Simulation summary

Task: estimate the rev-vdW-DF2 result for interstitial H in the subsurface of Al/Ni-terminated NiAl(110) (weakest-bound of 7 H_ads per cell (10.0 nm⁻²) taken to its lowest-energy site with depth between 2.15 and 4.3 Å, the rest remaining H_ads).
Answer: maximal host-lattice displacement u_max produced jointly by all H atoms in the cell 0.20 Å and host-lattice strain energy per cell due to all H atoms 0.74 eV

Q: What does rev-vdW-DF2 give for subsurface interstitial B under the Al-terminated RuAl(100) surface (1.4 B atoms/nm², most stable site 2.15 to 4.3 Å deep)?
A: The maximum host-atom displacement Δr_max is 0.56 Å and the energy penalty for host lattice deformation is 1.63 eV.

Q: What does rev-vdW-DF2 give for the H penetration TS at NiSi2(111) (Si-terminated) (9.8 hydrogen adatoms per square nanometer (5 per cell), all left on the surface but the most weakly bound, which is between its best surface site and its best buried site no deeper than 2.58 Å)?
A: The maximal host-lattice displacement u_max produced jointly by all H atoms in the cell is 0.37 Å and the host-lattice strain energy per cell due to all H atoms is 0.64 eV.

Q: What does rev-vdW-DF2 give for interstitial H in the subsurface of Ni/Si-terminated NiSi(010) (axes b < a < c, 1.7 H atoms/nm², most stable site up to 2.15 Å deep)?
A: The maximum host-atom displacement Δr_max is 0.39 Å and the energy penalty for host lattice deformation is 0.27 eV.